1. RhPt₁₂Ga₃ (P4/mmm): DFT (r2SCAN) Vzz(Rh) 2.25 ×10²¹ V/m², quadrupole asymmetry parameter for rhodium 0.00
2. Sc₄GaTe₂Se (P2/m): DFT (r2SCAN) Vzz(Ga) -1.20 ×10²¹ V/m², quadrupole asymmetry parameter for gallium 0.19, magnitude of the Ga quadrupole coupling constant 4.97 MHz, position of the highest-frequency peak in the gallium NQR spectrum 2.50 MHz, Vzz(Se) -1.61 ×10²¹ V/m², quadrupole asymmetry parameter for selenium 0.87